First-principles data

Crystal & Space group & System & Theory & Remark & Result \\
\hline
S substituting for Cu at the Σ5 (310)[001] symmetric tilt grain boundary in θ-CuAl2 & - & segregant areal density 1.1 nm^-2 & r2SCAN meta-GGA & may include another fault beside the boundary & minimum S-Al distance 2.32 Å; minimum S-Cu distance 2.33 Å; change in grain boundary normal expansion with respect to the clean boundary 0.06 Å \\
amorphous In-Ga mixed oxide with a molar In-to-Ga ratio of 2:1 & - & O atom (of those within 4 Å) whose 1s level changes most at an O vacancy holding two H (charge 0) & LAK ΔSCF on r2SCAN geometries & not checked against measurements; a learned potential made the glass; some sites aren't minima in HSE06; some sites include a lasting rearrangement of the glass & O 1s BE shift vs. the defect-free film's O mean (average of 8 sites) -0.09 eV; lowest of 8 site-resolved oxygen 1s binding-energy shifts, with the oxygen mean in the defect-free film taken as zero -0.86 eV; O 1s binding energy minus its mean over O atoms in the defect-free film, highest of 8 sites 0.40 eV; 1-sigma scatter of the oxygen 1s core-electron binding energy shift (ΔCEBE) across 8 sites 0.38 eV \\
zinc-blende GaAs & F-43m & Mg on Ga's site next to interstitial Li, charge 0, C2v symmetry, local vibrational mode: the 3rd highest of 6 & RPBE at r2SCAN's lattice & - & harmonic vibrational frequency (64-site supercell, single k-point) 381 cm^-1 \\
Ga$_2$O$_3$ in the amorphous phase & - & O atom (bonded to 3 Ga; 3.00 Å from the defect) at interstitial H (charge +1; as a hydroxyl; nearest metals Ga at 2.3 Å, Ga at 2.4 Å, Ga at 2.7 Å, Ga at 2.7 Å and Ga at 3.0 Å) & r2SCAN meta-GGA & not checked against measurements; a learned potential made the glass; without the cell's charged background, about 0.2 eV higher per unit of positive charge; with the core hole its sign may differ & initial-state contribution to the O 1s binding energy shift from the average over O atoms in the defect-free film 0.77 eV; initial-state O 1s core-level shift (CLS) from the same atom's binding energy in the pristine structure 0.11 eV \\